Simulation summary

| Compound | Space group | Functional | Mean electron mass [m_e] |
|---|---|---|---|
| triclinic copper dithiocyanate | P-1 | r2SCAN+rVV10 | 16.00 |
| cubic GaMo4Te4Se4 | F-43m | DFT (r2SCAN) | 16.00 |
| rhombohedral manganese disulphide | R-3m | r2SCAN+rVV10 | 1.00 |
| Sr4Hf3TiO12 | P-1 | DFT (r2SCAN) | 0.93 |
| trigonal rubidium zinc manganese fluoride (Rb3Zn2MnF9) | P-3m1 | r2SCAN+U | 0.48 |
| monoclinic barium calcium vanadium fluoride (BaCa2VF8) | P2/m | r2SCAN+U | 0.59 |
| Li3Nb2VO6 | C2/m | r2SCAN+U | 2.30 |
| orthorhombic potassium sodium fluoride (KNa3F4) | Cmmm | DFT (r2SCAN) | 0.57 |
| cubic radium lutetium niobium oxide (Ra2LuNbO6) | Fm-3m | DFT (r2SCAN) | 0.78 |
| YScSe3 | R3 | r2SCAN+rVV10 | 1.50 |
| tetragonal cesium sodium mercury fluoride (CsNa2Hg2F7) | I4/mmm | DFT (r2SCAN) | 0.48 |
| rhombohedral potassium indium ruthenium oxide (K3In3RuO8) | R-3m | DFT (r2SCAN) | 8.60 |
| rhombohedral SnSb6Te10 | R-3m | r2SCAN+rVV10 | 0.35 |
| monoclinic Zn3PCl3 | Pm | r2SCAN+rVV10 | 0.32 |
| hexagonal calcium iron nitride (Ca6FeN5) | P63/mcm | DFT (r2SCAN) | 3.60 |
| rhombohedral KAcTeSe | R3m | r2SCAN+rVV10 | 0.53 |
| monoclinic CsCaPSe4 | P21/m | r2SCAN+rVV10 | 0.67 |
| rhombohedral MgSn(SO4)3 | R3c | DFT (r2SCAN) | 0.53 |
| rhombohedral strontium tantalum oxide (Sr3Ta2O8) | R-3m | DFT (r2SCAN) | 0.45 |
| rhombohedral lithium nickel tin oxide (Li2NiSn3O8) | R-3m | r2SCAN+U | 0.38 |
| monoclinic lithium cobalt manganese oxide (Li3CoMnO5) | C2/m | r2SCAN+U | 49.00 |
| monoclinic rubidium plutonium bromide (RbPuBr5) | C2/c | r2SCAN+rVV10 | 13.00 |
| monoclinic Cs2Mo3O(PO4)(P2O7)2 | P21/m | r2SCAN+U | 8.60 |
| orthorhombic potassium sodium manganese oxide (KNaMnO2) | Cccm | r2SCAN+U | 0.42 |
| orthorhombic magnesium protactinium oxide (MgPa2O6) | Pnnm | DFT (r2SCAN) | 26.00 |
| cubic thulium mercury selenide (Tm2HgSe4) | Fd-3m | r2SCAN+rVV10 | 0.08 |
| GaSeBr | Pmn21 | r2SCAN+rVV10 | 0.31 |
| orthorhombic thallium tantalum tungsten oxide (TlTaWO6) | Ima2 | DFT (r2SCAN) | 2.20 |
| monoclinic sodium titanium vanadium oxide (Na3TiV3O8) | C2/m | r2SCAN+U | 2.60 |
| Li2AgPS4 | Pmn21 | DFT (r2SCAN) | 1.00 |
| tetragonal silver mercury fluoride (Ag2HgF8) | P4/mcc | DFT (r2SCAN) | 2.20 |
| hexagonal actinium silver oxide (AcAgO2) | P63/mmc | DFT (r2SCAN) | 0.66 |